Simulation summary

When a N atom occupying a S lattice site in TiHfS₂Se₂ [C2/m, No. 12] (substituted fraction x = 1/12) is calculated with SG4 (remark: doubtful: it includes the strain energy of another functional's geometry), the substitution energy is 0.80 eV.